Simulation summary

r²SCAN gives Al1 N1 Ti3 (R-3m, no. 166) a calculated band gap of 0.00 eV.
HSE predicts that a (110) slab of Al5 Fe1 Ru4 (P4/mmm, no. 123) (thickness t = 8.4 Å) has a calculated band gap of 0.00 eV.
SOGGA predicts that MgInBr3 (Pnma) has a calculated band gap of 2.03 eV.
PBE0 gives Cu2InAlS3Te (P1) a calculated band gap of 2.52 eV.
v2-sregTM gives Cl2 Li1 Rb1 (P4/nmm, no. 129) a calculated band gap of 4.92 eV.
r²SCAN+SOC gives a (100) slab of Al2 Ba1 Pt2 (P4/nmm, no. 129) (thickness t = 8.9 Å) a calculated band gap of 0.00 eV.
r²SCAN predicts that the (001) surface of Ti3Cu2Al4 (C2/m) (20.3 Å film) has a calculated band gap of 0.00 eV.
optB88-vdW gives Hf1 Pt1 Se3 Te1 (Pm, no. 6) (remark: doubtful: the gap is so narrow that the bands may be crossed or inverted) a calculated band gap of 0.03 eV.
rev-vdW-DF2 gives 12H-CdI2 (P-3m1) a calculated band gap of 2.10 eV. Measurements on CdI2 (phase not stated) find a band gap of 3.1 eV (bulk).
HSE predicts that a (10-10) slab of O1 Zr3 (R-3c, no. 167) (thickness t = 8.1 Å) has a calculated band gap of 0.00 eV.
PBEsol+DMFT predicts that a (001) thin film of Al3 Fe4 (approximately 10 Å thick, {100} in cubic notation) has a calculated band gap of 0.00 eV.
WC predicts that La3 P2 (R-3m, no. 166) has a calculated band gap of 0.00 eV.